First-principles data

VCo3, thin (0001)-oriented layer, about 14 Å thick, with Fe for the outermost Co by PBEsol (remark: doubtful) => mean nearest-neighbour distance 2.419 Å, height difference Δz between the highest and lowest atoms 12.03 Å, distance from a substituted site to the nearest host atom in the film 2.454 Å
2H-CuAlO2 (P63/mmc) by HSE06 => calculated max. energy gap near E_F 3.485 eV, calculated gap between the highest occupied and lowest unoccupied levels 3.485 eV
TaNbIn (I4mm) by PET-OMAD-S (machine-learned potential) => formation energy 0.1 eV per atom
GaS2 (P-1) by vdW-DF-cx (remark: doubtful) => directionally averaged hole effective mass (harmonic mean) 2.676 m_e
CaLa2ZrO6 (R-3) by r²SCAN => mean atomic volume 15 Å^3/atom
MgScRhZn (F-43m), Cu substituting for Rh, 1 in 8 by OFR2 => electronic DOS in a window of about ±0.4 eV centered on the Fermi energy 0.566 states/eV per atom
ordered CuNiZn2Si0.5Ge0.5 (P2/m) by PBEsol => v_L (polycrystal) 5.421 km s⁻¹, transverse elastic wave velocity in the polycrystal 2.972 km s⁻¹, Debye temperature from elastic constants 415.0 K
InMnGaF6 (P312), (11-20) surface, 10.9 Å film by HISS => conduction band minimum below the vacuum level 2.3 eV